Simulation summary

DFT (PBEsol) predicts that CdHgSTe (P3m1) (-1% biaxial strain in the (0001) plane) has a strain energy Es of 1.574 meV/atom and a mean in-plane stress (negative in compression) of -0.787 GPa.